## zinc-blende AlSb (110), 8.8 Å film
MS2 results
electron affinity: 4.1 eV
expt.: electron affinity 3.6 eV (single crystal, (110) face, 300 K)

## B20 NiSi (001) (space group P2₁3), 4.5 Å film
r2SCAN results
work function: 4.8 eV
expt.: NiSi (Pnma): work function 4.82 eV

## monoclinic Co₂AgCu₄ (space group C2/m)
PET-OMat-S (machine-learned potential) results
remark: without LO-TO splitting
top optical phonon: 250 cm-1

## Cu3TaS2Te2 (space group Cmm2)
PET-OMat-S (machine-learned potential) results
volume: 24 Å³/atom

## Ge5Si7 (space group P3m1)
PBEsol results
shear modulus (Hill average): 56.69 GPa
Young's modulus (Hill average): 138.8 GPa
elastic constant C11: 169.5 GPa
elastic constant C12: 48.46 GPa
elastic constant C13: 31.10 GPa

## monoclinic Cr₃Se₄ (001) (space group C2/m), 16.8 Å film
PET-OMat-S (machine-learned potential) results
surface energy: 1.0 J/m2

## WMoN2 (space group Pmm2), Sb substituting for W, 25% Sb
PBE results
lattice constant a: 2.934 Å
lattice constant b: 2.957 Å
lattice constant c: 5.041 Å
mean distance from the doped site to its 6 nearest neighbours: 2.410 Å
change in volume per atom: 6.168 %

## trigonal Zn₃S₂Se (112̄0) (space group P3m1), 7.7 Å film
LDA results
calculated smallest direct gap: 2.144 eV

## monoclinic ordered Hf₀.₅Ti₀.₅O₂ (110) (space group C2/m), 10.9 Å film
PBEsol results
mean distance to the nearest neighbour: 1.896 Å
distance between the film's outermost nuclei: 9.594 Å
shortest distance between two atoms: 1.782 Å

## tetragonal CdAl₂S₄ (space group I4₁/amd), Se at the S position, 1 in 16
PBEsol results
lattice constant a: 7.277 Å
lattice constant c: 10.28 Å
mean distance from the doped site to its 4 nearest neighbours: 2.532 Å
change in volume per atom: 1.036 %

## anatase TiO₂ (110), 6.7 Å film
PBE+U results
ionization energy: 6.4 eV
expt.: TiO2 (anatase, I41/amd): ionisation energy 7.3 eV (valence band maximum relative to vacuum)

## CdI2-type MgBr₂, 2D sheet, 4 layers
r2SCAN+D3(BJ) results
electron affinity: 2.3 eV